Computed values

compound & space group & system & method & remark & density of states within about 0.4 eV of the Fermi level [states/eV per atom] \\
\hline
Ni2InTe & Pbcm, orthorhombic & - & HSE12 & - & 0.405 \\
NbRu2Al & Fm-3m, cubic & cadmium dopant on a ruthenium site (Cd_Ru), on 1 of 16 sublattice sites & N12 & - & 0.223 \\
A15 Nb3Rh & - & tungsten dopant on a niobium site (W_Nb), x_W = 4.17% & r²SCAN+SOC & - & 0.841 \\
ZnAl5S8 & F-43m, cubic & - & rMS-RPBEl & doubtful & 0.158 \\
Ca2Ta25C27 & I4/mmm & middle pair & hybrid DFT (HSE06) & - & 0.249 \\
Y8SiAs4S3 & R-3m, rhombohedral & - & hybrid DFT (HSE06) & - & 0.197 \\
NbNi2 & I4/mmm & neutral Ni vacancy, 27-atom cell & DFT-PBEsol & - & 0.668 \\
TaNb14Mo & P4/mmm, tetragonal & neutral molybdenum antisite on the niobium site (Mo_Nb) (site 4 of 5), calculated in a cell of 32 atoms & DFT (r2SCAN) & - & 1.256 \\
Hf3VC2As2 & P3m1, trigonal & - & hybrid DFT (HSE06) & - & 0.354 \\
Sc6O5 & C2/m, monoclinic & nitrogen dopant on an oxygen site (N_O) (site 3 of 3), on 1 of 15 sublattice sites & r²SCAN+D3(BJ)-ATM & - & 0.464 \\
Ca2PtAu & Fm-3m, cubic & neutral platinum vacancy (V_Pt), calculated in a cell of 32 atoms & r²SCAN+D3(BJ)-ATM & - & 0.460 \\
CaMg8Rh4 & C2/m, monoclinic & neutral rhodium vacancy (V_Rh), calculated in a cell of 26 atoms & DFT-PBEsol & - & 0.495 \\
TaNb2MoS8 & Pmm2, orthorhombic & neutral sulfur vacancy (V_S) (site 1 of 4), calculated in a cell of 24 atoms & HISS+SOC & doubtful: the average over energy may be far from the value at the Fermi level itself, and can even change the other way & 0.299 \\
Sc2Pd2Ge & C2/c & Au substituting for Pd, 1 in 12 & optB88-vdW & - & 0.574 \\
Ta2Ru5As & Pbam & - & DFT (LDA) & - & 0.510 \\
AlTaC2 & P3m1, trigonal & - & DFT (r2SCAN) & - & 0.118 \\